Calculated properties

With r2SCAN, we obtain for Ga₅InTi₄ (space group P4/m, #83) a volume of 16 Å³/atom.
Calculations on In₃MoPd₁₂ (space group P4/mmm, #123) with r2SCAN yield a mean spins with what they induce (Mo) of 0.72 μB.
Calculations on Ba₄Rh (space group Cmmm, #65) with r2SCAN+rVV10 yield an electrons per atom (filled shells, Ba 5p) of 6.0, a band centre from the Fermi level (filled shells, Ba 5p) of -14.18 eV, an electrons per atom (filled shells, Rh 4d) of 9.1 and a band centre from the Fermi level (filled shells, Rh 4d) of -1.85 eV.
With r2SCAN, we obtain for Y2CuZnAs2O2 (space group P-4m2) an energy of formation of -2.0 eV/atom.
With r2SCAN, we obtain for Fe₃IrTi₄ (space group P4/mmm, #123) a sizes of spin moments (with spin-orbit coupling, Fe) of 1.50 μB and a net spin moment (with spin-orbit coupling) of 0.95 μB per formula unit.
Calculations on K2In2SnO6 (space group C2/m) with r2SCAN shifted to the HSE06 gap yield a refractive index at long wavelengths of 1.79, an electronic permittivity of 3.22, a refractive index at 589 nm of 1.83, a birefringence at long wavelengths of 0.084, a birefringence at 589 nm of 0.091 and a Abbe number of 34.
With r2SCAN, we obtain for La₂Mg₃Zn₂ (space group C2/m, #12) a states at the Fermi level per eV per atom of its element (La 5d) of 1.05, a states at the Fermi level per eV per atom of its element (La 4f) of 0.11 and a states at the Fermi level per eV per atom of its element (Zn 3d) of 0.009.
With r2SCAN+rVV10, we obtain for Hg2GeI6 (space group C2/m) a band centre from the valence band top (filled shells, I 5p) of -1.77 eV.
With r2SCAN, we obtain for CsH₆NaSi (space group P312, #149) a hole mass (in the ab plane) of 2.9 m_e and a hole mass (along c) of 1.3 m_e.
Calculations on YPdAu (space group I4mm) with r2SCAN yield a states at the Fermi level per eV per atom of its element (Y 4d) of 0.77, a states at the Fermi level per eV per atom of its element (Pd 4d) of 0.11 and a states at the Fermi level per eV per atom of its element (Au 5d) of 0.032.
With r2SCAN, we obtain for uranium beryllide (space group Fm3̄c, #226) a states at Fermi level with spin-orbit coupling of 0.24 per eV per atom.
With r2SCAN, we obtain for Np(BH4)3 (space group Fm-3c) a distance to the next valence band of its spin of 0.00 eV.
With r2SCAN, we obtain for BiCd₃GaO₆ (space group R3m, #160) a mean Bader basin volume (Bi) of 18.3 Å³, a mean Bader basin volume (Cd) of 17.0 Å³, a mean Bader basin volume (Ga) of 9.1 Å³ and a mean Bader basin volume (O) of 14.6 Å³.
With r2SCAN, we obtain for potassium octafluororhenate(VI) (space group Pnma, #62) an electron mass (along b) of 9.4 m_e.
With r2SCAN+rVV10, we obtain for Mg3ZnSe4 (space group P-43m) a mean Bader basin volume (Mg) of 6.7 Å³, a mean Bader basin volume (Zn) of 14.9 Å³ and a mean Bader basin volume (Se) of 41.5 Å³.
With r2SCAN+rVV10, we obtain for Ag₂I₈Zr (space group C2/m, #12) a volume of 40 Å³/atom.
Calculations on Mg2ScNb3N6 (space group C2/m) with r2SCAN yield a nearest neighbours (Nb–N) of 2.13 Å, a nearest neighbours (Mg–N) of 2.19 Å and a nearest neighbours (Sc–N) of 2.21 Å.
With r2SCAN, we obtain for CaPdSn₃ (space group I4mm, #107) a plasma frequency of 4.04 eV, a rms Fermi velocity of 7.57 ×10⁵ m/s, a resistivity times mean free path of 24.6 ×10⁻¹⁶ Ω m², a lowest plasma frequency of 3.61 eV, a highest plasma frequency of 4.24 eV and a resistivity times mean free path along best axis of 23.2 ×10⁻¹⁶ Ω m².
Calculations on CeCl₆MgTl (space group P3̄1c, #163) with r2SCAN+U shifted to the HSE06 gap yield a refractive index at long wavelengths of 1.64, an electronic permittivity of 2.69, a refractive index at 589 nm of 1.66, a birefringence at long wavelengths of 0.015, a birefringence at 589 nm of 0.016 and a Abbe number of 53.
With r2SCAN, we obtain for LaMgPd₆ (space group P4/mmm, #123) a shear modulus of 37.0 GPa, a Young's modulus of 101 GPa, a Poisson ratio of 0.37, a density of 9.83 g/cm³, a hydrostatic bulk modulus of 127 GPa and a universal anisotropy index of 0.78.
Calculations on IrNiY₃ (space group C2/m, #12) with r2SCAN yield an absorption of a small sphere in water (400 to 700 nm) of 17 μm²/μm³ and an absorption of a small sphere in water (700 to 1350 nm) of 6.0 μm²/μm³.
With r2SCAN, we obtain for IrO2 (space group P42/mnm) an interband ε2 (0.5 eV) of 21, an interband ε2 (0.75 eV) of 14, an interband ε2 (1 eV) of 6.9, an interband ε2 (1.25 eV) of 6.8, an interband ε2 (1.5 eV) of 5.3 and an interband ε2 (2 eV) of 2.9.
Calculations on Ga₂ScY₂ (space group C2/m, #12) with r2SCAN yield an electrons per atom (filled shells, Y 4d) of 1.9, a band centre from the Fermi level (filled shells, Y 4d) of -1.42 eV, an electrons per atom (filled shells, Sc 3d) of 1.7, a band centre from the Fermi level (filled shells, Sc 3d) of -1.18 eV, an electrons per atom (filled shells, Ga 4s) of 1.2 and a band centre from the Fermi level (filled shells, Ga 4s) of -6.22 eV.
Calculations on Sc3Ir4Si4 (space group Immm) with r2SCAN yield a shear modulus of 94.4 GPa, a Young's modulus of 244 GPa, a Poisson ratio of 0.29, a density of 9.80 g/cm³, a hydrostatic bulk modulus of 194 GPa and a universal anisotropy index of 0.21.